First-principles data

Ta in Im-3m by PBEsol => density of electronic states g(E) within roughly 0.4 eV on either side of the Fermi level 1.273 states/eV per atom, G_Hill 68.40 GPa, Hill-averaged Young's modulus 185.1 GPa, second-order elastic constant C11 286.4 GPa, second-order elastic constant C12 170.9 GPa, second-order elastic constant C44 76.58 GPa; vs measured: shear modulus 68.6 GPa (bcc), Young's modulus 190 GPa (wire, 0.08 mm diameter), C11 267 GPa (bcc), C12 157 GPa (bcc), C44 81.8 GPa (bcc, single crystal, 300 K, adiabatic)